DFT results

* Mo (Im3̄m, #229), ordered substitutional alloy with Sc occupying 1/16 of the Mo sites, neutral Mo₁₅Sc supercell, space group Pm-3m: r2SCAN average lattice parameter a referred to the host unit cell 3.163 Å
* W (Im3̄m, #229), ordered substitutional alloy with Be occupying 1/16 of the W sites, neutral W₁₅Be supercell, space group Pm-3m: PBEsol average lattice parameter a referred to the host unit cell 3.133 Å